DFT results

Sc3Ga3Al [C2/m] by r²SCAN => total magnetic moment per atom 0.0 μB/atom
B2 ZnSc by GGA-PBEsol => total magnetic moment per atom 0.0 μB/atom
Ca2SnO4 [Pbam] by HSE06 => total magnetic moment per atom 0.0 μB/atom
GaAlS3 [Cc] by r2SCAN+rVV10 => total magnetic moment per atom 0.0 μB/atom
BaSc2S4O12 [P-1, triclinic] by r2SCANh => total magnetic moment per atom 0.0 μB/atom
lithium yttrium double molybdate [P-1, triclinic] by r²SCAN => total magnetic moment per atom 0.0 μB/atom
γ-TiCu [P4/nmm] by r²SCAN => total magnetic moment per atom 0.0 μB/atom
Ca3Au2Zn2P4 [P-3m1] by r²SCAN => total magnetic moment per atom 0.0 μB/atom
Ti2In2O7 [C2/m, monoclinic] by r²SCAN => total magnetic moment per atom 0.0 μB/atom
MgZn4Te5 [P3m1] by HSE06 => total magnetic moment per atom 0.0 μB/atom
Ni3Y2 [Cmce, orthorhombic] by r²SCAN => total magnetic moment per atom 0.0 μB/atom
Cu2RaO3 [Cmmm, orthorhombic] by r2SCAN+U => total magnetic moment per atom 0.0 μB/atom